formula; symmetry; case; method; result
TiZrTaSe6; No. 156; -; optB88-vdW; density of states within about 0.2 eV of the Fermi level 0.395 states/eV per atom
TaPd2Cu; P4/mmm; -; PBEsol; "density of states within about 0.2 eV of the Fermi level 0.575 states/eV per atom; mean Fermi velocity 4.674 10⁵ m/s"
Ti2RuCoSb2; No. 160; at the lattice parameters of Ti2FeCoSb2; LDA; density of states within about 0.2 eV of the Fermi level 0.961 states/eV per atom
Ti2ScN; No. 166; at the lattice parameters of Ti2GaN; N12; "density of states within about 0.2 eV of the Fermi level 0.920 states/eV per atom; mean Fermi velocity 2.493 10⁵ m/s"
MoNi3Si5; No. 156; -; r2SCAN; density of states within about 0.2 eV of the Fermi level 0.346 states/eV per atom
Ti2TaNbC3; No. 8; -; TM; density of states within about 0.2 eV of the Fermi level 0.349 states/eV per atom
HfNb2Si2C5; No. 160; biaxially strained by -4.5% in the (0001) plane; r2SCAN; "density of states within about 0.2 eV of the Fermi level 0.404 states/eV per atom; energy relative to the unstrained cell 68.38 meV/atom; mean in-plane stress, positive in tension -19.89 GPa"
NiAgPd2In2; P3m1; +2% biaxial strain in the (11-20) plane; PBEsol; "density of states within about 0.2 eV of the Fermi level 0.457 states/eV per atom; energy relative to the unstrained cell 8.144 meV/atom; mean in-plane stress, positive in tension 3.837 GPa"